Formula	Space group	Theory	Result	lab value
orthorhombic AlLiTeSe	Pna21, no. 33	HSE06	calculated minimum direct energy gap 3.72 eV	-
trigonal MoTa2O6	P-31m, no. 162	r2SCAN+U+rVV10	calculated minimum direct energy gap 0.60 eV	-
SnGeF8	C2/m	HSE06	calculated minimum direct energy gap 6.44 eV; calculated Eg^SOC 6.45 eV	-
ilmenite-type zinc metagermanate	R-3, no. 148	r2SCANh	calculated minimum direct energy gap 4.45 eV; theoretical density 6.32 g/cm^3; energy relative to the most stable decomposition products 17 meV atom⁻¹	-
cubic InTlCs2F6	Fm-3m, no. 225	r2SCAN	calculated minimum direct energy gap 5.14 eV	-
hexagonal boron arsenide (BAs)	P63mc, no. 186	HSE06+D3	calculated minimum direct energy gap 3.52 eV; calculated Eg^SOC 1.79 eV; theoretical density 5.41 g/cm^3; energy relative to the most stable decomposition products -16 meV atom⁻¹	BAs (F-43m): smallest direct gap 4.12 eV (298 K, ellipsometry), density 5.22 g/cm³; BAs (zincblende, F-43m): band gap 1.82 eV
defect chalcopyrite zinc indium telluride	-	HSE06	calculated minimum direct energy gap 1.71 eV; calculated Eg^SOC 1.41 eV; theoretical density 5.55 g/cm^3; energy relative to the most stable decomposition products -16 meV atom⁻¹	smallest direct gap 1.87 eV (reflectivity), band gap 1.4 eV (indirect, photoconductivity), density 5.83 g/cm³ (defect chalcopyrite)
tetragonal BeMgSe2	I-42d, no. 122	HSE06	calculated minimum direct energy gap 3.62 eV; calculated Eg^SOC 3.49 eV	-
monoclinic FeLiAs2O7	C2, no. 5	r2SCAN+U	calculated minimum direct energy gap 3.18 eV; calculated Eg^SOC 3.14 eV	-
orthorhombic Cd3MgTe4	Pmn21, no. 31	HSE06	calculated minimum direct energy gap 1.98 eV	-
monoclinic NiHN3O9	Cc, no. 9	r2SCAN+U+rVV10	calculated minimum direct energy gap 3.66 eV	-
YTaSb2O7	C2221	HSE06	calculated minimum direct energy gap 3.23 eV	-